First-principles data

crystal & functional & segregation energy per defect [eV] & boundary energy [J/m²] \\
\hline
Cu Σ13(510) GB (structure 2) with C substituted for Cu at the tight site & r2SCAN (on a learned potential's structure, mesh ang: 45) & -0.99 & 0.57 \\